Simulation summary

Calculations on an O atom (bonded to 1 In, 1 Ga and 2 Zn; 2.82 Å from the defect) at interstitial H (charge +1; as a hydroxyl; nearest metals Ga at 2.6 Å, Ga at 2.6 Å, In at 2.7 Å, Zn at 2.8 Å and Ga at 2.8 Å) in a-InGaZnO (In:Ga:Zn = 2:3:1) with r2SCAN meta-GGA (remark: not checked against measurements; a learned potential made the glass; includes a lasting rearrangement of the glass; without the cell's charged background, about 0.2 eV higher per unit of positive charge; with the core hole its sign may differ) yield an initial-state O 1s binding-energy shift (relative to its element's mean in the defect-free film) of 0.02 eV and an initial-state O 1s binding-energy shift (relative to the same atom without the defect) of -0.04 eV.
With HISS, we obtain for interstitial N in HfZrO4 (Pc) (net spin 0 μB at charge +3 and 1 μB at charge +2, in a metastable form at charge +2) (remark: the carrier changes its orbital on the way; one vibration describes it poorly; the host also self-traps holes; such barriers missed their lab check, and real ones can be far lower) a classical capture barrier from the configuration-coordinate curves (hole capture at charge +2) of 0.01 eV and a Marcus capture barrier (hole capture at charge +2) of 0.08 eV.
Calculations on the point defect K_Si in 4H-silicon carbide (4H polytype, quasi-cubic Si site, q = +1, spin moment 2 μ_B, defect density 1e20 cm⁻³, without phonon-carrier scattering) with r2SCAN + T-matrix and Boltzmann transport (remark: this method missed its lab check on dopants that give free carriers; the defect's scattering is probably a little low; leaves out scattering by the defect's spin or reorientation) yield a mean phonon-defect scattering rate from the force-constant change alone (2 THz) of 1.0 ns⁻¹, a mean phonon-defect scattering rate from the force-constant change alone (3 THz) of 7.2 ns⁻¹, a mean phonon-defect scattering rate from the force-constant change alone (4 THz) of 50 ns⁻¹, a mean phonon-defect scattering rate from the force-constant change alone (6 THz) of 250 ns⁻¹, a mean phonon-defect scattering rate from the force-constant change alone (8 THz) of 120 ns⁻¹ and a mean phonon-defect scattering rate from the force-constant change alone (12 THz) of 100 ns⁻¹.
Calculations on the reaction 1/2 S2(g) → S(surface) on S-covered ZrN(100) at a coverage of 14.3 S atoms/nm², starting from the clean surface (surface unit cell of 0.84 nm²) with r2SCAN+rVV10 (remark: not checked against measurements; a rebuilt layer, which a real surface needn't reach; its electronic state is in doubt; the slab may be too thin) yield a mean reaction energy (from zero up to this coverage) of -1.81 eV and a mean reaction energy (from 9.5 per nm² up to this coverage) of -0.59 eV.
Calculations on F interstitial in amorphous In-Ga-Zn-O (In:Ga:Zn = 1:2:1) (site where it relaxes to a fluoride ion in the -1 charge state, d(F–Ga) = 2.03 Å, d(F–In) = 2.32, 2.58 Å, E_F = E_C, μ_F = ½E(F2)) with DD-PBE0 (remark: a learned potential made the glass; not checked against measurements; one site in one model) yield a formation energy (charge -1) of -3.73 eV.
With r2SCAN meta-GGA, we obtain for N on Ge's site with added H near the interface of GeO2 on Ge(001) (4.0 Å into the Ge from interface 1) (remark: one site in one model; shallow levels aren't counted) a stable charge across the gap of Ge of 0.00 e.
Calculations on C on S's site next to Cl on S's site in 2H-MoS2 (P63/mmc) (2H polytype, at the measured lattice, charge +1, C3v symmetry) with DFT (PBEsol) yield a mean distance from C to 3 Mo neighbours (for the defect's C) of 2.011 Å.
Calculations on Zn at the Σ11 (113)[1-10] symmetric tilt grain boundary in bcc Mo (1.01 solute atoms per nm²) with DFT (PBEsol) (remark: the same calculation in r2SCAN missed its lab check) yield a segregation energy from its most stable site in bulk Mo (negative if bound) (most stable site) of -0.58 eV.
With DD-PBE0 + transition-state theory with r2SCAN prefactors, we obtain for interstitial H in amorphous In-Ge oxide (In:Ge = 5:1) (155-atom sample no. 5) (remark: a learned potential made the glass; the activation energy is too high, to judge by measurements on In-Ga-Zn oxides) an activation energy of the defect's diffusivity (charge +1, 100 to 400 °C) of 1.17 eV and a log10 of the diffusivity's Arrhenius prefactor in cm²/s (charge +1, 100 to 400 °C) of -2.2.
Calculations on the oxidative addition RhH(CO)3(g) + SiHCl3(g) → RhH2(SiCl3)(CO)3(g) with transition-state theory with Eckart tunneling on CCSD(T)//ωB97X-D3(BJ) (remark: the same calculation in ωB97M-V missed its lab check on rates; overstated, as the saddle lies below the reactants; may be far slower at low pressure; its basis overbinds saddles with such heavy atoms, so the barrier is probably too low) yield a log10 of the rate constant in cm³ molecule⁻¹ s⁻¹ (100 °C, high-pressure limit) of -13.6, a log10 of the rate constant in cm³ molecule⁻¹ s⁻¹ (200 °C, high-pressure limit) of -14.0, a log10 of the rate constant in cm³ molecule⁻¹ s⁻¹ (300 °C, high-pressure limit) of -14.3 and a log10 of the rate constant in cm³ molecule⁻¹ s⁻¹ (400 °C, high-pressure limit) of -14.4.
Calculations on Ti_Co in CoSi2(110) (Co/Si-terminated, site depth 3.8 Å) (Ti shifts off the site during geometry optimization) with rev-vdW-DF2 (remark: this method missed its lab check on pure metals; metastable, as the impurity lies lower away from the site) yield a substitution energy (Ti taken from solid Ti, Co returned to ferromagnetic solid Co) of 1.91 eV.
With transition-state theory on HSE06-D3(BJ)//r2SCAN+rVV10, we obtain for the reaction Al(CH3)3(g) + H* → Al(CH3)2* + CH4(g) (exchange with a surface group; the molecule's C atom bonds to the surface group's H atom, and the rest of the molecule stays on the surface) at a surface In atom on InN(0001) surface with hydrogen adatoms (H-covered to 0.75 monolayer, 1.30 nm² periodic surface cell) (remark: not checked against measurements; a carrier lies partly on the slab's underside; the barrier may be largely the molecule's release from another site) a log10 of the rate of crossing the barrier in s⁻¹ (from the gas at 1 Torr, per free site, 400 °C) of -0.4, a log10 of the rate of crossing the barrier in s⁻¹ (from the gas at 1 Torr, per free site, 550 °C) of -0.3, a log10 of the rate of crossing the barrier in s⁻¹ (from the gas at 1 Torr, per free site, 700 °C) of -0.3, a log10 of the rate constant of crossing the barrier in s⁻¹ (from the adsorbed state, 400 °C) of 3.2, a log10 of the rate constant of crossing the barrier in s⁻¹ (from the adsorbed state, 550 °C) of 4.9 and a log10 of the rate constant of crossing the barrier in s⁻¹ (from the adsorbed state, 700 °C) of 6.0.
Calculations on the HF2⁻/NH4⁺ etching of the Si-H bond of the SiH2(GeH3)-H cluster (model for SiGe) in water (associative mechanism, 3 additional explicit waters, preformed etchant complex at 1 mol/L) with ωB97M-V/SMD//B3LYP-D4 (remark: this method missed its lab check) yield a Gibbs energy barrier at 25 °C (largest rise from the reactants or any minimum reached first) of 76.9 kJ/mol and a log10 of the Eyring rate per bond in s⁻¹ (25 °C, 1 mol/L of preassociated etchant) of -0.7.
With r2SCAN+rVV10//rev-vdW-DF2, we obtain for HCN* dissociating to CH* + N* on Al/Cu-terminated θ-CuAl2(101) (remark: not checked against measurements; the surface itself rearranges) a reaction energy (each species adsorbed separately) of -0.60 eV.
Calculations on a 5-layer WS2 stack with AbA CaC AbA BcB CaC stacking (stacking sequence read from the bottom up, capital letters denote anions) with optB86b-vdW (remark: not checked against measurements; this method probably binds layers somewhat too strongly) yield an interlayer binding energy (per interface) of 25.10 meV/Å².
Calculations on R3m InGaZnO4 with 25% of the Zn atoms replaced by Ge (3.1×10²¹ cm⁻³) (ordered uncharged dopants of point symmetry m, crystal with separate gallium and zinc layers, r2SCAN-optimized lattice of the undoped material, spin-orbit effects ignored) with HSE06 on r2SCAN geometries (remark: not checked against measurements; the host is distorted throughout the cell; the conduction band edge is ill-defined) yield a shift on doping of the lowest level into which the conduction band edge splits of -1.652 eV, a spectral weight of the lowest level into which the conduction band edge splits of 38 %, a shift on doping of the second-lowest level into which the conduction band edge splits of 0.916 eV and a spectral weight of the second-lowest level into which the conduction band edge splits of 54 %.